Calculated properties

Task: estimate the r²SCAN+rVV10 result for Y2O2Te in P63/mmc.
Answer: computed lowest direct bandgap 1.07 eV

Task: estimate the r²SCAN+U result for Cu2OsTaO6 in R-3.
Answer: energy relative to competing phases 73 meV/atom and electronic DOS g(EF) 0.06 per eV per atom

Q: What does r²SCAN+rVV10 give for Cr3TeSe2 in R-3m?
A: The volume per atom is 20.3 Å3/atom.

Task: estimate the r²SCAN+rVV10 result for TiSbTe4 in P4/mcc.
Answer: magnetization M 0.00 μ_B/atom

Task: estimate the r²SCAN+rVV10 result for FePdSb4 in P21/c.
Answer: crystallographic density Dx 8.02 g/cm³, energy relative to competing phases 96 meV/atom, atomisation energy per atom 3.52 eV atom⁻¹ and electronic DOS g(EF) 0.34 per eV per atom

Task: estimate the r²SCAN+rVV10 result for Pd3AgAuZn4Al in P4mm.
Answer: magnetization M 0.00 μ_B/atom

Task: estimate the r²SCAN result for V2CrAl in F-43m.
Answer: modulus of elasticity in shear 84 GPa and Young's modulus 203 GPa

Task: estimate the r²SCAN+rVV10 result for rock-salt BaSe in Fm-3m.
Answer: formation energy from the elements -2.40 eV atom⁻¹
Measurements on it find a formation enthalpy of -364 kJ/mol, or -1.89 eV/atom (cubic).

Q: What does r²SCAN give for monoclinic Ga2S3?
A: The formation energy from the elements is -0.81 eV atom⁻¹.
In experiments on Ga2S3 (Cc), the formation enthalpy is -122.8 kcal/mol (298 K).

Task: estimate the r²SCAN+U result for SrFe2O5 in R-3m.
Answer: formation energy from the elements -1.83 eV atom⁻¹

Q: What does r²SCAN+D4 give for GeAsSe in P-3m1?
A: The formation energy from the elements is -0.14 eV atom⁻¹.

Task: estimate the r²SCAN+rVV10 result for Zn2SnSiN4 in I-4.
Answer: volume per atom 11.7 Å3/atom

Task: estimate the r²SCAN+rVV10 result for Pb2ZrO5 in P212121.
Answer: computed lowest direct bandgap 1.61 eV

Task: estimate the r²SCAN+U result for Fe14(BF4)3F39 in R3.
Answer: bulk modulus B0 28 GPa

Q: What does r²SCAN+rVV10 give for Sr3MgAs2F4 in R3m?
A: The crystallographic density Dx is 4.31 g/cm³, the energy relative to competing phases is 145 meV/atom, the atomisation energy per atom is 4.59 eV atom⁻¹ and the electronic DOS g(EF) is 0.16 per eV per atom.

Task: estimate the r²SCAN result for Sc3ZrN in P3m1 (remark: the magnetic order is undecided).
Answer: maximum local moment m_max 0.38 Bohr magnetons, saturation magnetisation μ_0M_s 0.00 T, spin polarization ratio at the Fermi energy (absolute value) 0.00 % and energy of the lowest non-ferromagnetic order relative to the ferromagnetic state -3 meV per magnetic atom

Task: estimate the r²SCAN result for Mg3InN3 in P2/m.
Answer: computed band gap Eg 1.38 eV

Q: What does r²SCAN give for ZrGaSi2 in Pmma?
A: The volume per atom is 17.3 Å3/atom.

Q: What does r²SCAN+U give for paramontroseite VO2 in Pnma?
A: The maximum local moment m_max is 0.80 Bohr magnetons, the saturation magnetisation μ_0M_s is 0.36 T and the energy of the lowest non-ferromagnetic order relative to the ferromagnetic state is 8 meV per magnetic atom.

Q: What does r²SCAN+rVV10 give for Zn5CN2 in I-4m2?
A: The crystallographic density Dx is 6.43 g/cm³, the energy relative to competing phases is 334 meV/atom, the atomisation energy per atom is 2.96 eV atom⁻¹ and the electronic DOS g(EF) is 0.00 per eV per atom.

Task: estimate the r²SCAN result for Gd3In5O12 in P-3m1.
Answer: spin-spiral energy gain over the lowest collinear state 0.5 meV per magnetic atom

Q: What does HSE06, with r²SCAN's spin-orbit correction give for HgIn2Te3I2 in C2 (light: sun, lifetime: 1, gap: HSE06, bands: semilocal)?
A: The computed band-gap energy (Eg) in the PV cell is 1.66 eV.

Task: estimate the r²SCAN result for K4FeTe3 in P1.
Answer: formation energy from the elements -0.99 eV atom⁻¹

Q: What does r²SCAN give for CaBi2SnO8 in P2?
A: The crystallographic density Dx is 7.33 g/cm³ and the atomisation energy per atom is 4.26 eV atom⁻¹.